Simulation summary

crystal, symmetry, method, calculated band gap [eV]
Hf2Ba3K2O5ClF5, P4mm, HSE06, 4.76
Mg3Lu2O6, Cmc21, HSE06, 5.36
Ga11Ni21Ba4, Pmm2, r2SCAN, 0.00
W13Ta13TiMnO77, R3, r2SCAN+rVV10, 1.53
Ga2NiSe4, P-3m1, r2SCAN, 0.90
PbSiC2, P3m1, HSE06, 1.49
La7Ti8Sb8AsO48, P3, HSE06, 3.80
calcium nitride bromide, R-3m, HSE06, 3.55